orthorhombic BaNi2P4, r2SCAN-relaxed structure, a < b < c; PBEsol + Boltzmann transport with a constant mean free path (remark: the same calculation in r2SCAN missed its lab check); nH(295 K) from the magnitude of the mean Hall coefficient: 1.65 ×10²² cm⁻³; μ_Hall/ℓ (T = 295 K, MFP ℓ in nm): 1.75 cm²/(V s)
c-boron arsenide, complex of a H interstitial defect and a C dopant on an As site, ground-state structure at each charge state q; DD-r2SCAN (remark: not checked against measurements); (−1/0) CTL above the VBM: 1.10 eV; shift per unit pressure of the (0/-1) defect level measured from the valence band edge, ET − EV: 9 meV/GPa; ∂(E_CBM − ε(0/-1))/∂P: -16 meV/GPa
surface reaction Rh(CH2CHCH2)(CO)2_ads → Rh(CH2CHCH2)(CO)_ads + CO_ads at the Al/Rh-terminated (110) surface of RhAl; rev-vdW-DF2; Rh-C bond length in the transition state (breaking bond): 2.88 angstrom; ν‡ (magnitude of the imaginary frequency, fixed slab): 53 cm⁻¹; net Bader charge of the adsorbate at the transition state: -0.69 e; zero-point energy correction to the forward activation energy: -0.01 eV
amorphous Ga-Zn mixed oxide with a molar Ga-to-Zn ratio of 1:1, O atom (neighbours Ga at 1.84 Å (which has 3 O), Zn at 1.90 Å (4 O), Zn at 1.94 Å (4 O); 5.69 Å from the defect) at an O vacancy holding one H (charge 0; as H on metal; the missing O was bonded to 1 Ga and 3 Zn; nearest metals Zn at 1.7 Å, Zn at 2.0 Å, Ga at 2.2 Å, Zn at 2.3 Å and Ga at 3.3 Å); HSE06 on r2SCAN geometries (remark: not checked against measurements; a learned potential made the glass; this form is never the stable one in HSE06); A_iso(¹⁷O): -49.7 MHz; ¹⁷O hyperfine principal value (smallest in magnitude): -38.1 MHz; principal value of A(¹⁷O) with the second-largest magnitude: -38.7 MHz; largest-magnitude principal component of the oxygen-17 hyperfine interaction: -72.5 MHz
4H-silicon carbide, complex of a Si vacancy and a F dopant on a C site, 4H polytype, charge -2, spin 1/2, on the hexagonal site of Si and the quasi-cubic site of C, about C1 symmetry, nucleus: C with 3 Si at 1.79 to 1.80 Å, 3.38 Å from the atom with the most spin; PBEsol on HSE06 geometries; A_iso(¹³C): 17.3 MHz; anisotropic ¹³C HFC A_aniso (A∥ = A_iso + 2A_aniso): 5.62 MHz; Voronoi atomic spin population ρ: 0.065 electrons
gas-phase ion-pair formation e⁻ + BCl2(OtBu) → BCl(OtBu)⁺ + Cl⁻ + e⁻; B2GP-PLYP-D3(BJ)//ωB97X-D3(BJ) (remark: not checked against measurements); 0 K thermochemical limit for the reaction: 7.48 eV
monoclinic zirconia, Mg dopant on a Zr site, ground-state structure at each charge state q; hybrid DFT (HSE06) (remark: not checked against measurements); Ω_rel for q = -2 with EF at the valence-band maximum: 0.5 Å³; relaxation volume for q = -2, EF at the CBM: 1.7 Å³; slope of defect formation energy vs. (001) biaxial tensile strain, charge state -2, Fermi level at VBM: -75 meV/%; strain derivative of the defect formation energy under uniaxial tension along [100], charge state -2, Fermi level at the VBM: -74 meV/%
amorphous silicon oxycarbide with 9% C and no H (modelled as Si42C10O64), one NO molecule, at one cell's bottleneck, centred 2.82 Å from the nearest atom of the undisturbed glass, closest contact N to O 2.87 Å, at the transition state; r2SCAN+rVV10 (remark: the glass is a bond-switching model; the search can miss sites where the gas takes an electron or reacts; what the saddle joins is unconfirmed; the top is approximate, as no saddle converged); molecular Bader charge: 0.00 e; on-molecule spin as a fraction of the free-molecule spin (S/S_free): 0.99; intramolecular bond distance: 1.165 angstrom; max. glass-atom displacement: 0.03 angstrom; strain energy stored in the glass: 0.00 eV